Computed values

hexagonal PrAuIn (P-62m), (11-21) slab, terminated by 2 Au, with 2 Pr beneath by r²SCAN => vacuum work function 3.39 eV
YSc3Se6 (P21/m), Mn on Sc's site, site 2e at 0.71 0.25 0.98 by r2SCAN with HSE06 band edges => unpaired electron count at charge +1 3, unpaired electron count at charge 0 4, unpaired electron count at charge -1 5
hexagonal La2O3 (P-3m1), oxygen-site nitrogen by HSE06 (remark: the host may rearrange around N_O(+7); N_O(+7) may not be converged; the host may rearrange around N_O(+5); N_O(+5) may not be converged) => (5+/7+) CTL above the VBM 0.60 eV, (5+/7+) CTL below the CBM 4.71 eV
tetragonal HgCdSe2 (I-42d), (1 1 0) slab, HgCdSe2-terminated, with HgCdSe2 beneath by r2SCAN+rVV10 => specific surface energy 0.38 J/m²